| crystal | case | method | remark | magnitude of the electrostatic potential step across a lone H-MoSTe layer on this lattice [V] |
|---|---|---|---|---|
| bilayer of H-MoSTe (S-Mo-Te from the bottom) sliding from AbA BcB to AbA CaC stacking | bottom-up stacking notation, uppercase anions | r2SCAN+rVV10 | not checked against measurements | 1.521 |